At the PBEsol ΔSCF on r²SCAN geometries level, a native nitrogen interstitial in aluminium nitride (AlN) (charge +3, atom: Al with 3 N at 1.81 Å, 2.4 Å from the defect) (remark: such values missed their lab check, which had only other elements) shows a change in aluminum 2p binding energy from its perfect-crystal value of 2.10 eV.
According to r²SCAN+rVV10, a surface Si atom (bonded to 2 O and C, and to F of the adsorbate; 0.4 Å below the adsorbate-free surface's top heavy atom) beside reacted XeF2 (split into Xe (with no bond to the surface), CH3F (with CH3 from the slab, with no bond to the surface) and F (on Si)) on non-crystalline SiO2 carrying 4.1 Si-CH3 terminations per nm² of surface (areal coverage of 0.69 per square nanometer) (remark: one small patch, and a learned potential made the glass; other products may be lower) has a bond length d(Si-O) of 1.63 Å, a bond length d(Si-C) of 1.83 Å and a Si–F bond length to the adsorbate of 1.59 Å.
According to PBEsol (partly with r²SCAN force constants) + T-matrix and Boltzmann transport, Sb on Ga's site in β-Ga2O3 [C2/m] (octahedral Ga site, neutral, 1e20 defects/cm³, averaged over directions) (remark: the same calculation in r2SCAN missed its lab check; probably a little high, from the phonon mesh) has a loss of lattice thermal conductivity (LTC) at room temperature of 26 % and an added lattice thermal resistivity Δ(1/κL) at room temperature of 21 m K/kW.
According to optB88-vdW//r²SCAN+rVV10, the reaction Mo(NtBu)2(NMe2)2 → Mo(NtBu)2(NMe2)* + NMe2* (Mo(NtBu)2(NMe2)2 = bis(tert-butylimido)bis(dimethylamido)molybdenum) at a full inhibitor layer of 3-hexyne (bound by hexyne → C6H9* + ½ H2; 3.4 per nm²) on pristine W(110) (A = 1.48 nm² per cell) (remark: not checked against measurements; a higher saddle may lie on the way; its electronic state is in doubt) has an activation barrier relative to the adsorbed state of 4.21 eV.